Simulation summary

| Formula | System | Functional | Remark | Result |
|---|---|---|---|---|
| α-cristobalite SiO2(101) with 2.4 OSiMe3 and 2.4 OH per nm² | O atom (in O4Ru; bonded to Ru, and to C of the surface) of reacted RuO4 (turned into CH3O4Ru (with CH3 from the slab, on Si)), coverage 0.61 per nm² | r²SCAN+rVV10 | one of several forms of this termination; other products may be lower | O-Ru bond distance 1.87 Å; distance from adsorbate O to the bonded surface C atom 1.42 Å; height above the topmost non-hydrogen atom of the adsorbate-free surface -1.4 Å |
| bare TiN(100) | O atom (in O3Ru; bonded to Ru, and to Ti of the surface; one of 3 alike) of the adsorbed product of the step RuO4 → RuO3* + O*, coverage 0.86 per nm² | r²SCAN+rVV10 | may be in another magnetic state; the product may have lower forms | O-Ru bond distance 1.99 Å; distance from adsorbate O to the bonded surface Ti atom 1.77 Å; height above the topmost non-hydrogen atom of the adsorbate-free surface 2.1 Å |